Computed values

According to GGA-PBE, MgGeN2 [P3m1] (remark: doubtful: it includes the strain energy of another functional's geometry) has a heat of formation of -0.4 eV/atom.
According to DFT-LDA, MgAl(11-20) [R-3m, no. 166] (9.1 Å slab) has an electron work function of 3.7 eV.
According to PBE+D3(BJ), a neutral Ga-on-Se antisite (site 3 of 4) in InGa3Se4 [P3m1] (32-atom cell) has a mean outward relaxation of the nearest neighbours around the defect of 0.087 Å and a displacement d_max of the most displaced host atom of 0.129 Å.
At the GGA-PBE level, a neutral Cd vacancy in Cd3ZnSSe3 [R3m] (32-atom cell) (remark: doubtful: the moment doesn't fit the electron count, so bands are partly filled on this k-mesh) shows a total magnetization of the cell of 0.889 Bohr magnetons and a highest spin moment of any atom of 0.139 Bohr magnetons.
According to r2SCAN meta-GGA, ThWB4 [Cmmm, no. 65] has a unit-cell parameter a of 7.510 Å, a unit-cell edge length b of 9.653 Å, a cell length c of 3.763 Å, a density of 11.18 g/cm^3, a mean NN distance of 2.060 Å and a shortest interatomic distance d_min of 1.737 Å. As measured, it has a density of 11.25 g/cm³ (X-ray density, X-ray diffraction).
At the PBE+D3 level, Sn2GeSi [C2/m, no. 12] (remark: doubtful: it includes the strain energy of another functional's geometry) shows a heat of formation of 0.1 eV/atom.
At the GGA-PBEsol level, 1H-CaAlSi(11-20) (4.2 Å slab) shows a D(E) averaged from about 0.2 eV below to about 0.2 eV above EF of 1.051 states/eV per atom.
At the GGA-PBEsol level, epsilon-Au3In shows a D(E) averaged from about 0.2 eV below to about 0.2 eV above EF of 0.308 states/eV per atom.
According to GGA-PBE, Ga5N2PSbAs [Cm, no. 8] has an alloy formation enthalpy from the Cm parent compounds Ga5N2PAs2 and Ga5N2PSb2 of -3.526 meV/atom.
According to MACE-MPA-0 (machine-learned potential), a neutral S interstitial in InPS4 [I-4] (30-atom cell, from the pure elements) has an E_f of 0.9 eV.
At the PET-OMat-S (machine-learned potential) level, ScTaRu2Si2 [Pmn2_1, no. 31] shows a lowest Γ-point phonon frequency excluding acoustic modes (imaginary reported as negative) of 91.46 1/cm.
According to GGA-PBEsol, Pb substituting for Zr in NiAs-type ZrTe [P63/mmc] (1 in 18) has a substitution energy of 2.9 eV.
According to r2SCAN meta-GGA, the (110) surface of TaNbRu2 [P4/mmm] (10.7 Å film) has a mean NN distance of 2.649 Å, a slab thickness d between the centres of the outermost atoms of 8.872 Å and a shortest interatomic distance d_min of 2.546 Å.
At the DFT-LDA level, Fe2SeTe [P4mm] shows a D(E) averaged from about 0.2 eV below to about 0.2 eV above EF of 0.811 states/eV per atom, a Fermi-surface average of vF of 2.676 10⁵ m/s, a spin polarisation of the electronic states near the Fermi level of 17.10 % and a highest spin moment of any atom of 2.181 Bohr magnetons.
According to DFT-LDA, the (100) surface of FeB-type TiSi [Pnma] (6.5 Å film) (remark: doubtful) has a D(E) averaged from about 0.2 eV below to about 0.2 eV above EF of 0.628 states/eV per atom.
According to HSE06@PBE, GaNbO4 [C2/m] has a calculated bandgap of 5.6 eV.